Simulation summary

At the optPBE-vdW level, IrFe4Ru4 (space group I4/mmm) shows an electronic DOS in a window of about ±0.4 eV centered on the Fermi energy of 1.216 states/eV per atom, a DOS spin polarization near EF of -16.67 % and a maximum local spin moment of 1.418 μ_B.
At the DFT (PBEsol) level, a neutral silver antisite on the aluminum site (AgAl) (6-fold site) in Ca3Ag4Al7 (space group P-1, no. 2) (28-atom cell) shows an electronic DOS in a window of about ±0.4 eV centered on the Fermi energy of 0.378 states/eV per atom.
At the rev-vdW-DF2 level, the Mg2ZnSSe2(100) surface (space group Cmc21, no. 36) (18.5 Å film) (remark: doubtful: it includes the strain energy of another functional's geometry) shows a surface formation energy of 0.56 J/m^2.
At the PET-OMat-S (machine-learned potential) level, a strontium substitutional on barium (SrBa) in rhombohedral BaBiO3 (1 in 6) shows an energy of substitution of 0.05 eV.
At the r2SCAN meta-GGA level, the (110) surface of YSO (space group Cmce) (5.1 Å film) shows a surface formation energy of 1.14 J/m^2.
According to optPBE-vdW, a neutral Rh-on-Co antisite in RhCo2 (space group Fd-3m) (24-atom cell, Co-rich) (remark: doubtful: it includes the strain energy of another functional's geometry) has an E_form of 0.88 eV.
At the rMS-RPBEl level, TiP4 (space group Cmmm, no. 65) shows a ΔEf of -0.30 eV atom⁻¹.
According to DFT (PBEsol), NaIrS2 (space group P-3m1, no. 164) has an electron band mass of 0.37 mₑ.
At the OFR2 level, a tin substitutional on tantalum (SnTa) in TiTa2 (space group I4/mmm, no. 139) (1 in 18) (remark: doubtful: it includes the strain energy of another functional's geometry) shows an energy of substitution of -1.10 eV.
At the vdW-DF3-opt1 level, YRhIn (space group P-62m, no. 189) (remark: doubtful: it includes the strain energy of another functional's geometry) shows a ΔEf of -0.79 eV atom⁻¹.
At the r2SCAN+rVV10 level, a neutral aluminum vacancy defect (VAl) (site 2 of 2) in InGa5Al2N8 (space group P-42m, no. 111) (32-atom cell, from the pure elements) shows an E_form of 9.37 eV.
At the DFT (PBEsol) level, a copper substitutional on magnesium (CuMg) in karrooite (MgTi2O5) (space group Cmcm, no. 63) (1 in 6) shows a net spin magnetic moment per cell of 1 μ_B and a maximum local spin moment of 0.599 μ_B.
At the DFT (PBEsol) level, a neutral Pd vacancy in Ca2Pd3Ga (space group R-3m) (24-atom cell, from the pure elements) shows an E_form of 2.11 eV.
At the HSE06 hybrid DFT level, the InMnGaF6(11-20) surface (space group P312, no. 149) (8.1 Å film) shows an average nearest-neighbor distance ⟨dNN⟩ of 1.950 Å, a film thickness measured between the outermost atomic centers of 7.740 Å and a minimum atomic pair distance r_min of 1.787 Å.
At the AM05 level, Sr2Pd3ZnSi4 (space group C222, no. 21) shows an electronic DOS in a window of about ±0.4 eV centered on the Fermi energy of 0.410 states/eV per atom.
According to PET-OMAD-S (machine-learned potential), La3Ag2Zn (space group P4/mmm, no. 123) (remark: doubtful: it relaxed to a cell whose proportions differ from the given one's by over 8%; without LO-TO splitting) has a highest-frequency Γ mode without LO–TO splitting of 121 cm⁻¹.
According to r2SCAN meta-GGA, the Mg5S4Se(100) surface (space group I4/mmm, no. 139) (7.4 Å film) has an electron affinity χ of 3.12 eV.
According to PET-OMAD-S (machine-learned potential), a bromine substitutional on tellurium (BrTe) (site 2 of 2) in PdTe2 (space group Pnma, no. 62) (1 in 16) has an energy of substitution of 0.19 eV.
According to r2SCAN-L, Ba2MgAl7 (space group P-4m2) has an electronic DOS in a window of about ±0.4 eV centered on the Fermi energy of 0.289 states/eV per atom.
According to MS0, a silicon substitutional on oxygen (SiO) in RuO2 (space group Pa-3, no. 205) (3.12% Si) has an electronic DOS in a window of about ±0.4 eV centered on the Fermi energy of 0.453 states/eV per atom.
According to EAM (force field), the FePdNi4(110) surface (space group C2/m, no. 12) (12.8 Å film) has a surface formation energy of 1.90 J/m^2.
According to rev-vdW-DF2, HfVS2Te2 (space group P2/m) has a unit-cell parameter a of 6.206 Å, a lattice parameter b of 3.516 Å, a unit-cell edge length c of 6.417 Å, a ρ_calc of 6.525 g/cm³, an average nearest-neighbor distance ⟨dNN⟩ of 2.547 Å and a β (conventional cell) of 94.15 degrees.
At the EAM (force field) level, TaMo5Pt10 (space group Immm, no. 71) shows a G_VRH of 31.24 GPa, a Young's modulus (Voigt–Reuss–Hill average) of 88.89 GPa, a maximum zone-centre vibrational frequency of the computational cell of 191.8 cm⁻¹, an isotropic Poisson ratio (VRH) of 0.423, a polycrystalline longitudinal sound velocity of 3.664 km s⁻¹ and a vt (polycrystal) of 1.341 km s⁻¹.
At the PET-MAD-S 1.6 (machine-learned potential) level, neutral hydrogen at an interstitial site (H(i)) in IrAl5 (space group I4/mcm, no. 140) (24-atom cell, Ir-rich) shows an E_form of 0.31 eV.